Simulation summary

Q: What does rVV10 give for trigonal Ti2Sn3S4Se6 (space group P3m1)?
A: The frequency of the lowest Γ-point optical mode (negative values denote imaginary frequencies) is -82.78 1/cm.

Task: estimate the HSE06 result for rhombohedral Cd2HgBe2S5 (space group R3m).
Answer: frequency of the lowest Γ-point optical mode (negative values denote imaginary frequencies) 27.48 1/cm

Task: estimate the PET-OMat-S (machine-learned potential) result for trigonal MgZn5Te6 (space group P3m1).
Answer: frequency of the lowest Γ-point optical mode (negative values denote imaginary frequencies) 22.54 1/cm, lattice thermal conductivity at 300 K, averaged over x, y and z 9.036 W/(m·K), 300 K lattice thermal conductivity (LTC) transverse to the c axis 9.215 W/(m·K), κL along the c axis at 300 K 8.678 W/(m·K) and average κL at 300 K (isotopically pure) 9.286 W/(m·K)

Task: estimate the MACE-MPA-0 (machine-learned potential) result for orthorhombic Sc4Sb3S (space group Cmmm) (in the unit cell of Sc4As3S).
Answer: frequency of the lowest Γ-point optical mode (negative values denote imaginary frequencies) 72.32 1/cm

Q: What does PBEsol give for δ′-niobium nitride (space group P63/mmc)?
A: The frequency of the lowest Γ-point optical mode (negative values denote imaginary frequencies) is 178.2 1/cm.

Task: estimate the HSE06 result for monoclinic MgAg2Al2 (space group C2/m) (P = 1.5 GPa).
Answer: frequency of the lowest Γ-point optical mode (negative values denote imaginary frequencies) 66.70 1/cm

Q: What does rev-vdW-DF2 give for monoclinic ZrSnSe4 (space group P2/m)?
A: The frequency of the lowest Γ-point optical mode (negative values denote imaginary frequencies) is 25.28 1/cm.

Task: estimate the PBEsol result for rhombohedral Fe3Ag3O4 (space group R-3m) (in the unit cell of Ag3Au3O4).
Answer: frequency of the lowest Γ-point optical mode (negative values denote imaginary frequencies) 36.90 1/cm

Q: What does BEEF-vdW give for trigonal TiPtS2Se2 (space group P-3m1) (P = 4.5 GPa)?
A: The frequency of the lowest Γ-point optical mode (negative values denote imaginary frequencies) is 44.82 1/cm.

Q: What does r²SCAN give for SrLi2SiTe4 (space group I-42m) (+2.4% biaxial strain in the (001) plane)?
A: The frequency of the lowest Γ-point optical mode (negative values denote imaginary frequencies) is 52.65 1/cm.

Task: estimate the HSE06 result for tetragonal PtPdSn4 (space group P4/mmm).
Answer: frequency of the lowest Γ-point optical mode (negative values denote imaginary frequencies) 67.01 1/cm

Q: What does r2SCAN+D3(BJ) give for monoclinic BiSbTe2Cl2 (space group Pm)?
A: The frequency of the lowest Γ-point optical mode (negative values denote imaginary frequencies) is 48.29 1/cm.